Al substitutional for Cu at the θ-CuAl2 (211) twin boundary, 0.74 nm² per antisite atom
functional: r2SCAN
remark: not checked against measurements
minimum segregation energy over all sites, relative to a substitutional site in bulk CuAl2 (negative if bound): -0.39 eV

Mn substituting for Cu at the coincidence interface of Al-terminated θ-CuAl2(001) with O-terminated α-quartz SiO2(0001), one solute atom per 1.08 nm², matched at 3:5 surface cells, rotated by 15°, SiO2 strained by 3.5% and -0.4%
functional: RPBE
remark: not checked against measurements; an idealized interface, with no sites tried inside the SiO2; the partner has distorted
minimum segregation energy over all sites, relative to a substitutional site in bulk CuAl2 (negative if bound): -0.17 eV

Si substituting for Al at the coincidence interface of Al-terminated θ-CuAl2(001) with two sheets of graphene, substituting on the most compressed Al site, one solute atom per 1.08 nm², matched at 3:20 surface cells, rotated by 15°, graphene strained by 3.5% and -0.4%
functional: r2SCAN+rVV10
remark: not checked against measurements; an idealized interface, with no sites tried inside the graphene
impurity segregation energy with respect to a substitutional lattice site in bulk CuAl2 (negative if bound): 0.12 eV

S substituting for Al at the metastable form of the coincidence interface of Al-terminated θ-CuAl2(001) with N-terminated WC-type TaN(0001), one solute per 1.08 nm² of interface, lattice-matched at 3:15 surface cells with a 15° twist, mismatch strain of 0.1% and -3.7% taken up by TaN
functional: PBEsol
remark: not checked against measurements; an idealized interface, with no sites tried inside the TaN; the clean interface may be only metastable; a lower structure may exist
minimum segregation energy over all sites, relative to a substitutional site in bulk CuAl2 (negative if bound): -1.04 eV